Calculated properties

Formula  System  Functional  Result
adsorbed nickel cluster of 2 atoms on clean monoclinic HfO₂(1̄11)  lowest-energy 2D structure, lying flat  r2SCAN+rVV10  minimum intra-cluster Ni-Ni bond length 2.33 Å; nearest-neighbor distance to a surface O atom 1.97 Å; Σq_Bader over the cluster atoms 0.20 e; net Hirshfeld spin moment of the cluster 2.0 Bohr magnetons; adhesion energy from a single-point free-cluster reference at the supported geometry (positive if bound) 3.89 eV
Ni_6 cluster on the clean TiN(100) surface  most stable structure that is 3D or stands on the surface  r2SCAN+rVV10  minimum intra-cluster Ni-Ni bond length 2.28 Å; nearest-neighbor distance to a surface N atom 1.82 Å; Σq_Bader over the cluster atoms -0.59 e; net Hirshfeld spin moment of the cluster 2.1 Bohr magnetons; adhesion energy from a single-point free-cluster reference at the supported geometry (positive if bound) 8.71 eV